r2SCAN gives Cd3Hg3Be5ZnS12 (P31m) (-3% biaxial strain in the (0001) plane) a hole conductivity effective mass (directional harmonic mean) of 0.450 m0, an E(ε) − E(0) of 13.86 meV/atom and a mean in-plane stress σ_∥ (positive = tensile) of -3.704 GPa. PET-OMat-S (machine-learned potential) gives Ta2TiVSi4 (P2/m) a bulk elastic modulus of 140 GPa. PBEsol gives GaFe3O6 (R3) (on the lattice of InFe3O6) a magnetic moment per atom of 0.50 μB per atom. PBEsol gives NaCl-type TlI a bulk elastic modulus of 18 GPa. When TlI (Cmcm) is measured, the bulk modulus is 17.1 GPa. LDA gives tetragonal Rh-Ni-Cu compound RhNiCu (#107) ((001) biaxial strain, ε = -1%) a magnetic moment per atom of 0.21 μB per atom. PBEsol predicts that rhombohedral ordered Mg0.5Zn0.5O (#160) ((0001) biaxial strain, ε = +2.4%) has a static ε_r of 8.1. PBEsol predicts that tetragonal strontium gold manganese arsenide SrAuMnAs2 (#119) has a mean density of states in a window of roughly ±0.2 eV centred on E_F of 0.273 states/eV per atom, a spin polarization near the Fermi level of 48.13 % and a maximum site-projected spin moment of 3.673 μ_B. PBEsol predicts that orthorhombic zirconium niobium tungsten nitride ZrNbW2N4 (#25) (-1.5% biaxial strain in (001), no Poisson relaxation) has a mean density of states in a window of roughly ±0.2 eV centred on E_F of 0.241 states/eV per atom, an E(ε) − E(0) of 12.86 meV/atom and a mean in-plane stress σ_∥ (positive = tensile) of -13.30 GPa.